In₂Tl₅Cs₇ in Cm was studied in PBE, where its calculated band gap equals 0.1 eV.

paolovite (SnPd₂) was studied in r²SCAN, where its calculated band gap equals 0.0 eV. Experiment gives it a band gap of 0 eV (C37, a metal, no gap).

LuTlRb₂F₆ in P2₁ was studied in HSE06, where its calculated band gap equals 6.4 eV.

Within HSE06, BaPdTe2 in Cmcm is found to have a calculated band gap of 0.2 eV.

Pb₂BO₃I in P321 was studied in HSE06, where its calculated band gap equals 3.9 eV.

HgBiO₃ in R3 was studied in HSE06, where its calculated band gap equals 1.6 eV.

Ir₃Se₅Br in Cm was studied in HSE06, where its calculated band gap equals 0.8 eV.

CrLi₂Cl₄ in C2/m was studied in r²SCAN+U, where its calculated band gap equals 1.6 eV.

NbGaPb₂O₆ in Cm was studied in r²SCAN+rVV10, where its calculated band gap equals 2.6 eV.

K3Y3Sb4 in I-43d was studied in HSE06, where its calculated band gap equals 1.4 eV.

BaBeF4 in I41/a was studied in DD-r²SCANH with spin-orbit coupling, where its calculated band gap equals 13.2 eV.

Within r²SCAN, BaLiAsP₆ in P-1 is found to have a calculated band gap of 1.8 eV.